* PdFe4Hf [F-43m], +6.75% shear, axes [110] and [001]: TM density of states within about 0.2 eV of the Fermi level 0.845 states/eV per atom, spin polarisation near the Fermi level -32.65 %, largest spin moment on one atom 2.294 μB